First-principles data

We ran PBEsol+DMFT on Ba2SrRuS6 (space group R-3) and found that its largest lasting moment of a d shell in the paramagnet is 1.371 μB and its largest instantaneous moment of a d shell is 1.990 μB.